r2SCAN+rVV10 predicts that a free-standing (100) slab of polar orthorhombic (Pca21) Hf₀.₅Zr₀.₅O₂ with 6 cation layers (polarization along the c axis, alternating Hf/Zr layers, coverage of 2 H₂O per 26 Å² on each surface) (remark: not checked against measurements) has an effective coordination number in cation layer 1 (counted from the polarization's positive face) of 6.6, an effective coordination number in cation layer 2 (counted from the polarization's positive face) of 6.7, an effective coordination number in cation layer 3 (counted from the polarization's positive face) of 6.8, an effective coordination number in cation layer 4 (counted from the polarization's positive face) of 6.8, an effective coordination number in cation layer 5 (counted from the polarization's positive face) of 6.8 and an effective coordination number in cation layer 6 (counted from the polarization's positive face) of 6.8.

r2SCAN+rVV10 predicts that an M-phase (P21/c) ZrO₂ (110) film with 8 layers of metal ions and vacuum on both sides (39 Å² surface cell, 1 × (one O swapped for 2 Cl) on each of the top and bottom faces) (remark: not checked against measurements) has an effective coordination number in cation layer 1 (counted from the surface, mean of both faces) of 5.9, an effective coordination number in cation layer 2 (counted from the surface, mean of both faces) of 6.7, an effective coordination number in cation layer 3 (counted from the surface, mean of both faces) of 6.7 and an effective coordination number in cation layer 4 (counted from the surface, mean of both faces) of 6.7.

r2SCAN+rVV10 gives a free-standing (101) slab of polar orthorhombic (Pca21) HfO₂ with 4 cation layers (polar axis [001], adsorbed species: OH⁻ (positive face) and H⁺ (negative face), 1 each per 36 Å²) (remark: not checked against measurements) an effective coordination number in cation layer 1 (counted from the polarization's positive face) of 5.3, an effective coordination number in cation layer 2 (counted from the polarization's positive face) of 6.8, an effective coordination number in cation layer 3 (counted from the polarization's positive face) of 6.6 and an effective coordination number in cation layer 4 (counted from the polarization's positive face) of 5.1.

r2SCAN+rVV10 gives a self-standing TiO₂(010) film of 2 cationic layers derived from the bulk brookite structure (clean slab, indexed to a 9.2 × 5.4 × 5.1 Å bulk cell) (remark: not checked against measurements; the film left that phase as it relaxed, and what it became depends on the search) an effective coordination number in cation layer 1 (counted from the surface, mean of both faces) of 4.6.

r2SCAN+rVV10 gives a free-standing wurtzite (P6_3mc) AlN(10-10) slab with 6 cation layers (cell: 2×1, cell area: 31 Å², H₂O uptake: 4 per face per cell) (remark: not checked against measurements) an effective coordination number in cation layer 1 (counted from the surface, mean of both faces) of 3.9, an effective coordination number in cation layer 2 (counted from the surface, mean of both faces) of 4.0 and an effective coordination number in cation layer 3 (counted from the surface, mean of both faces) of 4.0.

r2SCAN+rVV10 predicts that an isolated slab of 8 cation layers cleaved from bulk α-Al₂O₃ (corundum, R-3c) along the (0001) plane (indexed with a = 4.8 Å, b = 4.8 Å, c = 13.0 Å, coverage of 3 H₂O per 20 Å² on each surface) (remark: not checked against measurements) has an effective coordination number in cation layer 1 (counted from the surface, mean of both faces) of 5.7, an effective coordination number in cation layer 2 (counted from the surface, mean of both faces) of 5.8, an effective coordination number in cation layer 3 (counted from the surface, mean of both faces) of 5.8 and an effective coordination number in cation layer 4 (counted from the surface, mean of both faces) of 5.8.

r2SCAN+rVV10 gives a free-standing (010) nanosheet of β-Ga₂O₃ (C2/m) containing 10 layers of cations (indexed with a = 12.2 Å, b = 3.0 Å, c = 5.8 Å, coverage of 7 H₂O per 69 Å² on each surface) (remark: not checked against measurements) an effective coordination number in cation layer 1 (counted from the surface, mean of both faces) of 4.9, an effective coordination number in cation layer 2 (counted from the surface, mean of both faces) of 4.9, an effective coordination number in cation layer 3 (counted from the surface, mean of both faces) of 4.9, an effective coordination number in cation layer 4 (counted from the surface, mean of both faces) of 4.9 and an effective coordination number in cation layer 5 (counted from the surface, mean of both faces) of 4.9.

r2SCAN+rVV10 predicts that a free-standing (110) film of 10 cation layers cut from rock salt (Fm-3m) MgO (2×2 cell, with 1 H2O taken up on each face per 50 Å² cell) (remark: not checked against measurements) has an effective coordination number in cation layer 1 (counted from the surface, mean of both faces) of 4.2, an effective coordination number in cation layer 2 (counted from the surface, mean of both faces) of 5.9, an effective coordination number in cation layer 3 (counted from the surface, mean of both faces) of 6.0, an effective coordination number in cation layer 4 (counted from the surface, mean of both faces) of 6.0 and an effective coordination number in cation layer 5 (counted from the surface, mean of both faces) of 6.0.

r2SCAN+rVV10 predicts that a free-standing (0001) film of 5 cation layers cut from layered hexagonal (P63/mmc) ZnO (indexed on a 3.4 × 3.4 × 4.4 Å cell, bare) (remark: not checked against measurements) has an effective coordination number in cation layer 1 (counted from the surface, mean of both faces) of 3.75, an effective coordination number in cation layer 2 (counted from the surface, mean of both faces) of 4.4 and an effective coordination number in cation layer 3 (counted from the surface, mean of both faces) of 4.5.